Calculated properties

crystal	symmetry	system	functional	volume [Å³ per atom]
Zr3NbCN3	Amm2	-	GGA-PBEsol	11.7
Rb2SnH5F	I4mm	+2.25% uniaxial strain along [100]	r²SCAN	17.7
spinel nickel germanate	-	at p = 7.5 GPa	MACE-MPA-0 (machine-learned potential)	10.0
F2 Li2 Pb2 S1 Te1	P4mm	-	DFT-LDA	18.5